Within r²SCAN, Dy2CF2 (P-3m1, no. 164) is found to have an electron mass (in the ab plane) of 0.46 m_e and an electron mass (along c) of 0.85 m_e.

KBBr3 (P21/c, no. 14) was studied in r²SCAN+rVV10 shifted to the HSE06 gap, where its refractive index at 589 nm (along b) equals 1.80, its refractive index at 589 nm (at 61° from c) equals 1.83 and its refractive index at 589 nm (at 28° from a) equals 1.87.

BiNi2ScO6 (R3, no. 146) was studied in r²SCAN+U, where its volume equals 11.4 Å³/atom.

Within r²SCAN, CaRuZn (Imma) is found to have a formation energy of -0.19 eV/atom.